Computed values

With r2SCAN, we obtain for Y3Mn2Si3 (Cmcm, no. 63) a computed bandgap energy of 0.00 eV.
With DD-r²SCANH with spin-orbit coupling, we obtain for LiSrScF6 (P-31c, no. 163) a computed bandgap energy of 13.35 eV.
With HSE06, we obtain for CsTaI6 (R-3m, no. 166) a computed bandgap energy of 1.52 eV.
With HSE06, we obtain for BiCl3 (P2_1/c, no. 14) a computed bandgap energy of 4.06 eV.